When Ir-193 Moessbauer spectrometry of Ir2 Na1 O8 Rb3 [C2/m, monoclinic] is calculated with r²SCAN, the nuclear quadrupole splitting of Ir is -1.95 mm/s, the Vzz at the Ir nucleus is -11.8 ×10²¹ V/m² and the EFG asymmetry parameter η at the Ir site is 0.66.

When Ni4Sn [Imma] is calculated with r2SCAN with spin–orbit coupling, the magnetocrystalline anisotropy constant is 0.18 MJ/m³, the magnetic anisotropy energy (MAE) is 0.017 meV per magnetic atom, the magnetic anisotropy field HK is 1.5 T, the κ (magnetic hardness) is 1.59 and the upper limit of the energy product is 18 kJ/m³.

We ran r²SCAN on La6SnO12 [P-1] and found that its minimum tin–oxygen bond distance d_min is 2.09 Å, its minimum lanthanum–oxygen bond distance d_min is 2.33 Å and its first-neighbor distance r(O–O) is 2.42 Å.

We ran r2SCAN with spin–orbit coupling on Co2 Ta2 Ti3 [C2/m, monoclinic] and found that its Ta orbital moment for magnetization along [1 0 0.80] is 0.004 μB, its Co orbital moment for magnetization along [1 0 0.80] is 0.029 μB, its Ta orbital moment for magnetization along [−0.18 0 1] is 0.002 μB and its Co orbital moment for magnetization along [−0.18 0 1] is 0.028 μB.

When Fe1 Mg1 O6 Te1 [P312, trigonal] is calculated with r2SCAN with spin–orbit coupling, the magnetocrystalline anisotropy constant is 1.83 MJ/m³ and the magnetic anisotropy energy (MAE) is 1.1 meV per magnetic atom.

We ran r²SCAN on Pt1 Si1 [P6_3/mmc, hexagonal] and found that its Vzz at the Pt nucleus is -13.5 ×10²¹ V/m² and its EFG asymmetry parameter η at the Pt site is 0.00.

When Na1 O12 P3 Zr2 [R-3c, rhombohedral] (at a temperature of 300 K) is calculated with r²SCAN, the four-phonon scattering as a percentage of all scattering of heat-carrying phonons is 19 and the Wigner coherence term as a percentage of total κL is 28.

When neutral V_Si in Al2 Ca1 O6 Si1 [Cc, monoclinic] (silicon chemical potential at its upper limit) is calculated with r²SCAN, the unrelaxed defect formation energy is 15.43 eV and the total magnetic moment change ΔM is 2 μB.

When the Hf_Al-N_O associate in rhombohedral LaAlO3 is calculated with r²SCAN, the metastable charge-state transition level (2+/3+) referenced to the VBM is 0.20 eV, the metastable charge-state transition level (+/2+) referenced to the VBM is 0.45 eV and the metastable charge-state transition level (0/+) referenced to the VBM is 0.69 eV.

When holes in the valence band of Al1 Ba2 Bi1 O6 [Fm-3m, cubic] is calculated with HSE06 with spin–orbit coupling, the S (600 K, doping 1e+18 cm⁻³) is 799 μV K⁻¹, the S (600 K, doping 1e+19 cm⁻³) is 601 μV K⁻¹, the S (600 K, doping 1e+20 cm⁻³) is 403 μV K⁻¹ and the S (600 K, doping 1e+21 cm⁻³) is 208 μV K⁻¹.

When Au1 Ca1 Ga2 [Cmcm, orthorhombic] is calculated with r²SCAN, the unsigned quadrupole coupling constant (QCC) of Au is 110 MHz and the maximum gold nuclear quadrupole resonance (NQR) frequency is 56.8 MHz.

When La8As3P4 [C2/m] is calculated with r2SCAN+rVV10, the charge-current spin polarization Pj is -12 %.

When PuBr2Cl3 [Cm] is calculated with r2SCAN+rVV10, the energy separation to the next valence band of the same spin is 0.05 eV.

When Ba6 Ni1 Rh1 [R-3, rhombohedral] is calculated with r²SCAN, the EFG asymmetry parameter η at the Rh site is 0.00.

When Au-197 Moessbauer spectrometry of Al1 Au1 Ca1 In1 [Cmc2_1, orthorhombic] is calculated with r²SCAN, the nuclear quadrupole splitting of Au is 0.83 mm/s, the Vzz at the Au nucleus is 6.91 ×10²¹ V/m² and the EFG asymmetry parameter η at the Au site is 0.94.

We ran r2SCAN+rVV10 and r2SCAN on B2S3 [P21/c] and found that its αe is 0.402, its electron polaron binding energy is 36 meV and its effective mass of the electron polaron is 1.2 m_e.

We ran HSE06 with spin–orbit coupling on conduction electrons in O4 Ti1 Zn2 [Fd-3m, cubic] and found that its maximum S²σ/τ at 300 K is 29 ×10¹⁰ W/(m K² s), its maximum S²σ/τ at 600 K is 39 ×10¹⁰ W/(m K² s) and its maximum S²σ/τ at 900 K is 38 ×10¹⁰ W/(m K² s).

We ran r²SCAN on Cu1 La5 [P4/mmm, tetragonal] and found that its EFG asymmetry parameter η at the Cu site is 0.00.

We ran r²SCAN on Ir-193 Moessbauer spectrometry of Ir1 P1 Y1 [P6_3/mmc, hexagonal] and found that its nuclear quadrupole splitting of Ir is 2.73 mm/s, its Vzz at the Ir nucleus is 17.7 ×10²¹ V/m² and its EFG asymmetry parameter η at the Ir site is 0.00.

When holes in the valence band of Ba(BrO3)2·H2O [C2/c, monoclinic] is calculated with HSE06 with spin–orbit coupling (remark: The holes are so heavy that they may hop rather than move in bands, which the calculation assumes), the S (600 K, doping 1e+18 cm⁻³) is 807 μV K⁻¹, the S (600 K, doping 1e+19 cm⁻³) is 608 μV K⁻¹, the S (600 K, doping 1e+20 cm⁻³) is 410 μV K⁻¹ and the S (600 K, doping 1e+21 cm⁻³) is 210 μV K⁻¹.

We ran r2SCAN with spin–orbit coupling on NiPt2 [Pnma] and found that its orbital moment μL of Ni for b-axis magnetisation is 0.016 μB and its local orbital moment on Ni for spin quantisation along the c axis is 0.024 μB.

We ran r²SCAN on Cu2 Ge4 O13 Sc2 [P2_1/m, monoclinic] and found that its root-mean-square displacement of germanium atoms along a at 298 K is 0.070 Å, its rms vibrational amplitude of Ge in the b direction at 298 K is 0.080 Å, its square root of the c-axis mean-square displacement (MSD) of Ge at 298 K is 0.064 Å, its root-mean-square displacement of oxygen atoms along a at 298 K is 0.099 Å, its rms vibrational amplitude of O in the b direction at 298 K is 0.112 Å and its square root of the c-axis mean-square displacement (MSD) of O at 298 K is 0.080 Å.

We ran r2SCAN+rVV10 with HSE06 band edges on a Bi2Te3(0001)/PbI2(0001) [4H polytype] stack and found that its valence band discontinuity ΔEv (positive if higher in Bi2Te3) is 1.06 eV and its conduction band discontinuity ΔEc (positive if higher in Bi2Te3) is -0.90 eV.

When Ag2 In2 S1 Se3 [C2, monoclinic] is calculated with r2SCAN+rVV10, the Ag RMS displacement per axis at 298 K is 0.204 Å, the In RMS displacement per axis at 298 K is 0.134 Å, the Se RMS displacement per axis at 298 K is 0.139 Å and the S RMS displacement per axis at 298 K is 0.144 Å.